Calculated properties

1. kesterite ZnAg<sub>2</sub>GeS<sub>4</sub> in I-4: r2SCAN field gradient Vzz (Zn) -0.52 ×10²¹ V/m², field gradient's asymmetry (Zn) 0.00, quadrupole coupling size (Zn) 1.53 MHz, highest NQR line (Zn) 0.458 MHz, field gradient Vzz (Ge) -0.024 ×10²¹ V/m², field gradient's asymmetry (Ge) 0.00
2. tetragonal BaPd$_4$Si$_2$ in P4$_2$/mnm, no. 136: r2SCAN field gradient Vzz (Ba) 9.31 ×10²¹ V/m², field gradient's asymmetry (Ba) 0.74, quadrupole coupling size (Ba) 53.1 MHz, highest NQR line (Ba) 28.9 MHz, field gradient Vzz (Pd) -4.03 ×10²¹ V/m², field gradient's asymmetry (Pd) 0.67
3. tetragonal Ti$_9$InAl$_2$ in P4/mmm, no. 123: r2SCAN field gradient Vzz (In) 1.16 ×10²¹ V/m², field gradient's asymmetry (In) 0.00, quadrupole coupling size (In) 21.7 MHz, highest NQR line (In) 3.61 MHz, field gradient Vzz (Al) -0.31 ×10²¹ V/m², field gradient's asymmetry (Al) 0.00
4. tetragonal Pd$_6$SnSbTe in I4mm, no. 107: r2SCAN field gradient Vzz (Sn) -1.66 ×10²¹ V/m², field gradient's asymmetry (Sn) 0.00, field gradient Vzz (Sb) -18.8 ×10²¹ V/m², field gradient's asymmetry (Sb) 0.00, quadrupole coupling size (Sb) 246 MHz, highest NQR line (Sb) 73.9 MHz
5. PbY2O2 in I4/mmm: r2SCAN field gradient Vzz (Pb) -79.2 ×10²¹ V/m², field gradient's asymmetry (Pb) 0.00, field gradient Vzz (Y) 4.50 ×10²¹ V/m², field gradient's asymmetry (Y) 0.00, field gradient Vzz (O) 1.22 ×10²¹ V/m², field gradient's asymmetry (O) 0.00
6. LaPdAg2 in Cmcm: r2SCAN field gradient Vzz (La) 5.92 ×10²¹ V/m², field gradient's asymmetry (La) 0.08, quadrupole coupling size (La) 29.5 MHz, highest NQR line (La) 6.32 MHz, field gradient Vzz (Pd) 13.6 ×10²¹ V/m², field gradient's asymmetry (Pd) 0.37
7. tetragonal BiFeO$_3$: r²SCAN+U field gradient Vzz (Bi) -23.3 ×10²¹ V/m², field gradient's asymmetry (Bi) 0.00, quadrupole coupling size (Bi) 238 MHz, highest NQR line (Bi) 39.6 MHz, field gradient Vzz (Fe) -4.23 ×10²¹ V/m², field gradient's asymmetry (Fe) 0.00
8. KMnAlO4 in P2/m: r²SCAN+U field gradient Vzz (K) -5.86 ×10²¹ V/m², field gradient's asymmetry (K) 0.45, quadrupole coupling size (K) 8.54 MHz, highest NQR line (K) 4.41 MHz, field gradient Vzz (Mn) -3.14 ×10²¹ V/m², field gradient's asymmetry (Mn) 0.62
9. AgBS2 in R3c: r2SCAN field gradient Vzz (Ag) 14.9 ×10²¹ V/m², field gradient's asymmetry (Ag) 0.38, field gradient Vzz (B) 2.44 ×10²¹ V/m², field gradient's asymmetry (B) 0.17, quadrupole coupling size (B) 2.39 MHz, highest NQR line (B) 1.20 MHz
10. Ba3CaRu2O9 in P-3m1: r2SCAN field gradient Vzz (Ca) -0.70 ×10²¹ V/m², field gradient's asymmetry (Ca) 0.00, quadrupole coupling size (Ca) 0.693 MHz, highest NQR line (Ca) 0.149 MHz, field gradient Vzz (Ru) -0.82 ×10²¹ V/m², field gradient's asymmetry (Ru) 0.00
11. monoclinic Sr$_3$Ca$_2$Pd$_2$ in C2/m, no. 12: r2SCAN field gradient Vzz (Ca) 1.59 ×10²¹ V/m², field gradient's asymmetry (Ca) 0.19, quadrupole coupling size (Ca) 1.57 MHz, highest NQR line (Ca) 0.335 MHz, field gradient Vzz (Pd) -3.19 ×10²¹ V/m², field gradient's asymmetry (Pd) 0.74
12. tetragonal HfZrZn in I4mm, no. 107: r2SCAN field gradient Vzz (Hf) 0.11 ×10²¹ V/m², field gradient's asymmetry (Hf) 0.00, quadrupole coupling size (Hf) 8.96 MHz, highest NQR line (Hf) 1.92 MHz, field gradient Vzz (Zr) -0.53 ×10²¹ V/m², field gradient's asymmetry (Zr) 0.00
13. orthorhombic La$_2$Rh$_2$Sn in Immm, no. 71: r2SCAN field gradient Vzz (Sn) 2.66 ×10²¹ V/m², field gradient's asymmetry (Sn) 0.25
14. NiGaCr4Se8 in F-43m: r2SCAN field gradient Vzz (Ni) -16.1 ×10²¹ V/m², field gradient's asymmetry (Ni) 0.00, quadrupole coupling size (Ni) 63.2 MHz, highest NQR line (Ni) 31.6 MHz, field gradient Vzz (Ga) 0.79 ×10²¹ V/m², field gradient's asymmetry (Ga) 0.00
15. orthorhombic NaBiCdO$_4$ in Imma, no. 74: r2SCAN field gradient Vzz (Na) -0.42 ×10²¹ V/m², field gradient's asymmetry (Na) 0.43, quadrupole coupling size (Na) 1.05 MHz, highest NQR line (Na) 0.539 MHz, field gradient Vzz (Bi) -39.1 ×10²¹ V/m², field gradient's asymmetry (Bi) 0.68
16. Zr11VO24 in Pmm2: r²SCAN+U field gradient Vzz (V) -3.16 ×10²¹ V/m², field gradient's asymmetry (V) 0.25, quadrupole coupling size (V) 3.97 MHz, highest NQR line (V) 0.846 MHz